First-principles data

Compound	Case	Functional	Remark	Energy change on moving Ba out of the middle of the film, negative if favorable [eV per Ba]
a free-standing (-111) film of 6 cation layers cut from monoclinic (P21/c) Hf0.5Zr0.5O2	Hf and Zr in alternate planes, bare, doped with 1 Ba for Hf and 1 O vacancy per 44 Å² cell, dopants in the outermost cation layer	one-shot HSE06 on r2SCAN+rVV10 orbitals and geometries	the same calculation in r2SCAN+rVV10 missed its lab check	-3.121